At the vdW-DF2 level, neutral zirconium on the titanium site (site 1 of 4) in N6NbTi4Zr [No. 156] (48-site supercell) (remark: doubtful: the cells may differ in a second way, such as a distortion that only some of them made, so their differences needn't come from the stated change) shows a density of states within about 0.4 eV of the Fermi level of 0.424 states/eV per atom.

According to HSE06, a neutral V-on-Ti antisite in VTiTaO6 [P42nm] (36-atom cell, from the pure elements) (remark: doubtful: it includes the strain energy of another functional's geometry) has a formation energy of 2.15 eV.